First-principles data

## RbKAu2 in Fm-3m, at 2 GPa
MACE-MPA-0 (machine-learned potential) results
lowest optical phonon at the zone centre (negative if imaginary): 35.28 cm⁻¹

## YSc2InP4 in I4/mmm
DFT-PBEsol results
lowest optical phonon at the zone centre (negative if imaginary): 16.62 cm⁻¹

## wurtzite GaAs
r2SCAN+rVV10 results
lowest optical phonon at the zone centre (negative if imaginary): 59.15 cm⁻¹

## Hf2TiC3 in I4/mmm
DFT-PBEsol results
lowest optical phonon at the zone centre (negative if imaginary): 137.0 cm⁻¹

## MgTe in P6422
DFT-PBE results
lowest optical phonon at the zone centre (negative if imaginary): 27.13 cm⁻¹

## ordered CuCl0.6Br0.4 in Immm
GFN1-xTB (tight binding) results
lowest optical phonon at the zone centre (negative if imaginary): 55.43 cm⁻¹

## YAl2 in Fd-3m, +1% biaxial strain in the (001) plane, other dimensions held
PET-MAD-S 1.6 (machine-learned potential) results
lowest optical phonon at the zone centre (negative if imaginary): 139.8 cm⁻¹

## Sb2O3 in Fd-3m
r2SCAN+D3(BJ) results
lowest optical phonon at the zone centre (negative if imaginary): 62.11 cm⁻¹

## CoAl in P213
EAM (force field) results
lowest optical phonon at the zone centre (negative if imaginary): 66.86 cm⁻¹

## TiSe2, sheet
DFT-PBEsol results
lowest optical phonon at the zone centre (negative if imaginary): 136.3 cm⁻¹

## cubic perovskite KTaO3, +1.6% biaxial strain in the (001) plane, other dimensions held
DFT-PBEsol results
lowest optical phonon at the zone centre (negative if imaginary): -143.9 cm⁻¹
mean electronic relative permittivity: 5.628
long-wavelength refractive index (mean over directions): 2.372
birefringence (extraordinary less ordinary index): -0.013
observed: unstrained KTaO3 (Pm-3m): electronic permittivity = 4.592; unstrained KTaO3 (cubic perovskite, Pm-3m): refractive index = 2.24 (single crystal, paraelectric phase)

## CaCdBiF in P4/nmm
DFT-PBEsol results
lowest optical phonon at the zone centre (negative if imaginary): 48.03 cm⁻¹

## ordered Si0.5Ge0.5 in Amm2
DFT-PBE results
lowest optical phonon at the zone centre (negative if imaginary): 74.35 cm⁻¹

## MgAl2S2Se2 in C2
PET-OMat-S (machine-learned potential) results
lowest optical phonon at the zone centre (negative if imaginary): 86.31 cm⁻¹

## PdPtP in P-62m
PET-OMat-S (machine-learned potential) results
lowest optical phonon at the zone centre (negative if imaginary): -64.87 cm⁻¹

## BaSrNb2O6 in P4/mmm
MACE-MPA-0 (machine-learned potential) results
lowest optical phonon at the zone centre (negative if imaginary): 46.92 cm⁻¹

## PtCuSn2 in P-3m1
DFT-PBEsol results
lowest optical phonon at the zone centre (negative if imaginary): 100.7 cm⁻¹

## ThSbS in P4/nmm
DFT-r2SCAN results
lowest optical phonon at the zone centre (negative if imaginary): 60.34 cm⁻¹

## WTiV2O8 in P2/m
MACE-MPA-0 (machine-learned potential) results
lowest optical phonon at the zone centre (negative if imaginary): -166.2 cm⁻¹

## GaS in R-3m, +2.4% biaxial strain in the (0001) plane
r2SCAN+rVV10 results
lowest optical phonon at the zone centre (negative if imaginary): 75.27 cm⁻¹

## ordered Ge0.5Si2.5N4 in Pm, +1.5% uniaxial strain along [010]
GFN1-xTB (tight binding) results
lowest optical phonon at the zone centre (negative if imaginary): 122.2 cm⁻¹

## InS in Pnnm
DFT-PBE results
lowest optical phonon at the zone centre (negative if imaginary): 38.38 cm⁻¹

## YMnC in P4/nmm
PET-OMat-S (machine-learned potential) results
lowest optical phonon at the zone centre (negative if imaginary): 95.68 cm⁻¹

## Nb3WMo3 in R3m
PET-OMAD-S (machine-learned potential) results
lowest optical phonon at the zone centre (negative if imaginary): 38.21 cm⁻¹

## GeSi2 in P-3m1, +2% biaxial strain in the (0001) plane, other dimensions held
DFT (LDA) results
lowest optical phonon at the zone centre (negative if imaginary): 75.85 cm⁻¹

## In2Si2O7 in C2/m
DFT-PBE results
lowest optical phonon at the zone centre (negative if imaginary): 101.9 cm⁻¹

## B2 NiAl in Pm-3m, +1.5% biaxial strain in the (001) plane, other dimensions held
DFT-PBEsol results
lowest optical phonon at the zone centre (negative if imaginary): 282.2 cm⁻¹

## TiAl2 in Cmmm
PET-OMAD-S (machine-learned potential) results
lowest optical phonon at the zone centre (negative if imaginary): 213.3 cm⁻¹

## MgTiO3 in P4mm
DFT-PBE results
lowest optical phonon at the zone centre (negative if imaginary): 100.2 cm⁻¹
mean electronic relative permittivity: 3.996
long-wavelength refractive index (mean over directions): 1.999
birefringence (extraordinary less ordinary index): -0.070
observed: MgTiO3 (geikielite (hexagonal), R-3): refractive index = 2.19 (mean index)

## Sc4BN5 in C2/m
PET-MAD-S 1.6 (machine-learned potential) results
lowest optical phonon at the zone centre (negative if imaginary): -610.6 cm⁻¹

## FeSe2 in Pa-3
DFT-PBEsol results
lowest optical phonon at the zone centre (negative if imaginary): 144.1 cm⁻¹

## CdCl2 in R-3m, +1% uniaxial strain along [11-20]
PBE+D3(BJ) results
lowest optical phonon at the zone centre (negative if imaginary): 125.6 cm⁻¹
mean electronic relative permittivity: 3.469
long-wavelength refractive index (mean over directions): 1.863
observed: unstrained CdCl2 (R-3m): refractive index = 1.85 (at 589 nm, middle principal value)